DFT results

We ran PBEsol on GeSiO4 [P-421m] (+2.4% biaxial strain in the (001) plane) and found that its strain normal to the (001) plane is -1.246 %.

We ran r2SCAN on KGaSe2 [I-42d] (+2.4% biaxial strain in the (001) plane) and found that its strain normal to the (001) plane is -3.315 %.